Compound	Symmetry	System	Theory	Remark	Result
CrAu8	I4/mmm	platinum atom occupying a gold lattice site (next to 10 Au and 2 Cr), substituted fraction x = 1/24	PBEsol+DMFT	-	long-time d-shell moment in the paramagnet (maximum over sites) 4.470 Bohr magnetons; largest equal-time local magnetic moment of any d shell 4.534 Bohr magnetons
antiperovskite MgCo3C	-	-	PBEsol+DMFT	-	long-time d-shell moment in the paramagnet (maximum over sites) 0.363 Bohr magnetons; largest equal-time local magnetic moment of any d shell 1.434 Bohr magnetons
Co2Pt	-	slab model of the (110) surface, around 7 Å thick, {100} surface in the parent cubic setting	PBEsol+DMFT	-	long-time d-shell moment in the paramagnet (maximum over sites) 1.373 Bohr magnetons; largest equal-time local magnetic moment of any d shell 1.815 Bohr magnetons; quasiparticle mass enhancement 3.042
cubic perovskite TlMnCl3	Pm-3m	-	PBEsol+DMFT	-	long-time d-shell moment in the paramagnet (maximum over sites) 4.844 Bohr magnetons; largest equal-time local magnetic moment of any d shell 4.859 Bohr magnetons
Mo3VSeTe7	P3m1	S substituting for Te (site 6 of 7), 1 in 21	PBEsol+DMFT	-	long-time d-shell moment in the paramagnet (maximum over sites) 0.708 Bohr magnetons; largest equal-time local magnetic moment of any d shell 1.966 Bohr magnetons
1T-VS2	P-3m1	Sn substituting for S, 1 in 18	PBEsol+DMFT	-	long-time d-shell moment in the paramagnet (maximum over sites) 0.859 Bohr magnetons; largest equal-time local magnetic moment of any d shell 1.962 Bohr magnetons
CrTi2ZrN4	R3m	oxygen atom occupying a nitrogen lattice site (next to 3 Cr and 3 Ti), substituted fraction x = 1/16	PBEsol+DMFT	-	long-time d-shell moment in the paramagnet (maximum over sites) 2.038 Bohr magnetons; largest equal-time local magnetic moment of any d shell 2.518 Bohr magnetons
Ca5MnP4	Cm	(010) surface, 6.1 Å film	PBEsol+DMFT	not the ground state	long-time d-shell moment in the paramagnet (maximum over sites) 4.649 Bohr magnetons; largest equal-time local magnetic moment of any d shell 4.691 Bohr magnetons